SrO3 (Aea2) was studied in r²SCAN (remark: without LO-TO splitting), where its highest optical phonon frequency at Γ equals 918 cm^-1. NbAg4 (I4/m) was studied in BEEF-vdW (remark: without LO-TO splitting), where its highest optical phonon frequency at Γ equals 168 cm^-1. TiPtPdZn (I-4m2) was studied in PBEsol (remark: without LO-TO splitting), where its highest optical phonon frequency at Γ equals 250 cm^-1. AgBrCl (P21/m) (+1% uniaxial strain along [010]) was studied in r2SCAN+D3(BJ) (remark: without LO-TO splitting), where its highest optical phonon frequency at Γ equals 239 cm^-1. Within LDA, ordered CdS0.5Te0.5 (I-42d) (remark: without LO-TO splitting) is found to have a highest optical phonon frequency at Γ of 299 cm^-1. Within r2SCAN+D4, Al4CN2O (I-42m) (remark: without LO-TO splitting) is found to have a highest optical phonon frequency at Γ of 844 cm^-1. Within LDA, MgIn2Se4 (I-42m) (remark: without LO-TO splitting) is found to have a highest optical phonon frequency at Γ of 292 cm^-1. ReIr5 (Cmmm) (biaxially strained by +1.5% in the (001) plane) was studied in PET-OMAD-S (machine-learned potential) (remark: without LO-TO splitting), where its highest optical phonon frequency at Γ equals 195 cm^-1.